Simulation summary

1. CoNiGeSi (Pmc21), -3% uniaxial strain along [100]: PBEsol average DOS within approximately ±0.2 eV of the Fermi level 0.356 states/eV per atom, strain energy per atom 2.206 meV per atom, uniaxial stress σ (positive in tension) -1.757 GPa